Simulation summary

amorphous phase of In-Ga-Zn-O with 3:2:1 cation stoichiometry, O atom (bonded to 1 In, 1 Ga and 1 Zn; 3.42 Å from the defect) at interstitial H (charge -1; as H on metal; nearest metals Zn at 1.8 Å, In at 1.9 Å, Ga at 2.6 Å, Ga at 3.0 Å and In at 3.0 Å) | DFT (r2SCAN) (remark: such values missed their lab check; a learned potential made the glass; usually not the lowest form at this charge) | ¹⁷O quadrupole coupling constant (C_Q): 5.29 MHz | electric-field-gradient (EFG) asymmetry η: 0.61